{"formula": "amorphous In-Zn oxide (In:Zn = 1:1)", "case": "In atom (bonded to 5 O; 3.51 Å from the defect) at an O vacancy (charge 0; the missing O was bonded to 1 In and 3 Zn; nearest metals Zn at 1.5 Å, Zn at 1.7 Å, Zn at 1.7 Å, Zn at 2.7 Å and In at 3.0 Å)", "xc": "LAK on r2SCAN geometries", "remark": "such values missed their lab check, which had only other elements; a learned potential made the glass; it may ionize in a larger cell; includes a lasting rearrangement of the glass", "C_Q(¹¹⁵In) [MHz]": 180}
{"formula": "interstitial C at the metastable form of the coincidence interface of C54 TiSi2(001) with N-terminated wurtzite AlN(000-1)", "case": "area per solute 0.79 nm², commensurate at 4:9 surface cells, twist angle of 0.1°, in-plane strains of 2.5% and 1.9% in AlN, lattice axes labelled a < b < c", "xc": "DFT-r2SCAN", "remark": "not checked against measurements; an idealized interface, with no sites tried inside the AlN; the clean interface may be only metastable; the fracture surfaces are metastable; may not be fully relaxed; the conductor would break within itself first", "bulk-to-free-surface segregation energy of an interstitial solute, bulk TiSi₂ to TiSi₂ fracture surface (negative ⇒ segregation favoured) [eV]": -2.38}
{"formula": "CH₃C(O)CHCCHC on Ir(111)", "xc": "RPBE//rev-vdW-DF2", "remark": "the same calculation in rev-vdW-DF2 missed its lab check", "E_form (ref. CH₄(g), H₂O(g), H₂(g)) [eV]": 7.93}
{"formula": "β-Ga2O3", "sg": "C2/m", "case": "vacancy of O next to interstitial H, charge +1, on the O site with 3 Ga at 1.84 to 1.94 Å, atom: Ga with 1 H at 1.62 Å and 3 O at 1.84 to 1.86 Å, 1.6 Å from the defect", "xc": "DFT-r2SCAN", "remark": "the H fills the vacancy", "Ga Bader charge q (ground state) [e]": 1.74, "defect-induced change in the Bader charge on gallium [e]": -0.17}
{"formula": "RhCl on O-precovered Rh(111) (9.9 O/nm²)", "case": "supercell area of 1.01 nm²", "xc": "optB88-vdW//rev-vdW-DF2", "remark": "the same calculation in rev-vdW-DF2 missed its lab check on clean surfaces; the layer rearranges into a higher form than its reference, and a lower one may exist; the search may have missed a lower arrangement of the layer", "formation energy E_f with respect to solid rhodium and gaseous HCl and H₂ [eV]": 0.87, "adsorption energy penalty vs. the clean surface (positive = weaker binding) [eV]": 0.75}
{"formula": "Ru single atom + V_Te(top) in free-standing 1H-MoTe₂ monolayer", "xc": "rev-vdW-DF2 on r2SCAN+rVV10 geometries", "remark": "not checked against measurements; from below, a trap on the path costs more to leave", "crossing barrier from the upper face to the lower face, with the landed adatom as initial state [eV]": 3.07}
{"formula": "2×1-reconstructed Si(100) with both atoms of each dimer terminated by one H apiece", "case": "reaction Si-H* + Mo(cht)(CO)3 → Si-Mo(CO)3(cht·H)* (Mo(cht)(CO)3 = tricarbonyl(cycloheptatriene)molybdenum), surface cell area 1.18 nm²", "xc": "rev-vdW-DF2//r2SCAN+rVV10", "remark": "r2SCAN+rVV10 missed its lab check on barriers", "activation energy from the adsorbed state [eV]": 1.02, "transition-state level, with the zero of energy at the separated reactants [eV]": 0.51}
{"formula": "gas-phase dissociative ionization e⁻ + AlMe(CF3) → AlMe + CF3⁺ + 2 e⁻", "xc": "CCSD(T)//ωB97X-D3(BJ)", "remark": "not checked against measurements", "thermodynamic threshold energy at 0 K [eV]": 10.86}
{"formula": "gas-phase ion-pair formation e⁻ + HfCl(OMe)2 → HfCl(OMe)⁺ + OCH3⁻ + e⁻", "xc": "PBE0-D3(BJ)//ωB97X-D3(BJ)", "remark": "not checked against measurements", "thermodynamic threshold energy at 0 K [eV]": 10.32}
{"formula": "bare Cu(111) following hydrogen adsorption, 27.3 × 10¹⁴ cm⁻² H added", "case": "0.66 nm² supercell", "xc": "r2SCAN+rVV10", "remark": "a rebuilt layer, which a real surface needn't reach", "q_H from Bader charge analysis, averaged over added H with 3 Cu in the first coordination shell [e]": -0.28, "mean H-Cu bond length for added H bonded to 3 Cu [Å]": 1.681}
{"formula": "HfO₂ (amorphous) on WSe₂ (monolayer)", "case": "Se atom (bonded to 3 W at 2.52 to 2.56 Å; 3.0 Å from the defect's centre; 1.8 Å into the monolayer WSe2 from the interface) at a Se vacancy (charge -2; 1.6 Å into the monolayer WSe2 from the interface) in a stack", "xc": "r2SCAN ΔSCF on HSE06+D3(BJ) geometries", "remark": "atoms' shifts narrowly missed their lab check; one small model of the interface", "Se 3d core-level shift relative to the same atom in the defect-free structure [eV]": -0.70}
{"formula": "dissociative electron ionisation of an isolated WO(OH)₂ molecule into W(OH)₂⁺, atomic oxygen and 2 outgoing electrons", "xc": "PBE0-D3(BJ)//ωB97X-D3(BJ)", "remark": "not checked against measurements", "thermodynamic threshold energy at 0 K [eV]": 14.32}
{"formula": "isolated H⁰–Ne⁰ atom pair", "case": "most stable electronic state found, E = 0 for the dissociated atoms", "xc": "scalar-relativistic MP2", "remark": "not checked against measurements", "E_int at R = 0.25 Å [eV]": 168.5, "E_int at R = 0.3 Å [eV]": 109.6, "E_int at R = 0.35 Å [eV]": 73.31, "E_int at R = 0.4 Å [eV]": 50.20, "E_int at R = 0.45 Å [eV]": 35.16, "E_int at R = 0.5 Å [eV]": 25.22}
{"formula": "amorphous Ga-Zn-O with Ga:Zn = 2:1", "case": "O atom (bonded to 3 Ga; to 2 Ga without the defect; 3.22 Å from the defect) at interstitial H (charge -1; as H on metal; nearest metals Ga at 1.7 Å, Ga at 1.8 Å, Ga at 3.2 Å, Ga at 3.3 Å and Ga at 3.6 Å)", "xc": "DFT-r2SCAN", "remark": "such values missed their lab check; a learned potential made the glass; usually not the lowest form at this charge; includes a lasting rearrangement of the glass", "nuclear quadrupole coupling constant C_Q of ¹⁷O [MHz]": 5.47, "η (EFG)": 0.50}
{"formula": "wurtzite ZnO", "sg": "P63mc", "case": "Cr on Zn's site, charge +2, spin 1, about C3v symmetry, nucleus: Cr with 4 O at 1.78 to 1.79 Å, part of the defect and with the most spin", "xc": "DFT-HSE06", "integrated spin magnetization in the atom's Voronoi volume [electrons]": 1.889, "N_s↑ − N_s↓ in the atom's PAW sphere [electrons]": 0.018, "net p-electron spin within the atom's projector augmented-wave sphere [electrons]": 0.005, "d contribution to the site's PAW-sphere spin magnetisation [electrons]": 1.882}
{"formula": "gas-phase dissociation SnCl3(NMe2)⁻ → SnCl3 + NMe2⁻", "xc": "ωB97M-V//ωB97X-D3(BJ)", "remark": "not checked against measurements", "dissociation energy at 0 K [eV]": 4.00}